Cu₂PdGeS₄ in #121 by DFT (r2SCAN) => volume per atom 19 Å^3/atom
RuGe in #62 by DFT (r2SCAN) => mean Bader charge on ruthenium atoms -0.26 e, mean Bader charge on germanium atoms 0.26 e